## TlIn3SbBi3 (Amm2), +1.5% biaxial strain in the (001) plane
r2SCAN meta-GGA results
remark: doubtful
density of states within about 0.2 eV of the Fermi level: 0.321 states/eV per atom

## ordered Hf₀.₅Zr₀.₅TiMoN₃ (Pm), under biaxial strain of +1% in the (001) plane
r2SCAN meta-GGA results
volume: 10.7 Å³ per atom